{"compound": "corundum (Al2O3)", "system": "C substitutional on Al, charge +2, spin 1/2, about C1 symmetry, nucleus: Al with 5 O at 1.80 to 1.93 Å, 1.88 Å from the atom with the most spin", "method": "r²SCAN on HSE06 geometries", "quadrupole coupling eQVzz/h of ²⁷Al [MHz]": 5.56, "net spin on the atom (in its Voronoi cell) [electrons]": -0.004}
{"compound": "wurtzite AlN", "system": "Si substitutional on Al, charge 0, spin 1/2, about Cs symmetry, nucleus: Al with 4 N at 1.88 to 1.95 Å, 2.85 Å from the atom with the most spin, mean of 2 alike", "method": "DD-PBE0 on HSE06 geometries", "remark": "this charge is never the stable one", "quadrupole coupling eQVzz/h of ²⁷Al [MHz]": -2.74, "net spin on the atom (in its Voronoi cell) [electrons]": 0.113}